LDA on r2SCAN+rVV10 geometries gives a substrate-free ultrathin film of anatase-type TiO2 (parent space group I41/amd, (101) orientation, 4 cation layers) (2×1 cell, with 2 × (O added as a peroxide) on each face per 39 Å² cell) (remark: not checked against measurements; these methods wrongly put other TiO2 phases below rutile) a 0 K formation energy E_f relative to bulk rutile (P42/mnm) and O2(g) of 233.7 meV per cation and a bulk energy of the corresponding polymorph with respect to rutile (P42/mnm) of -35.8 meV per cation.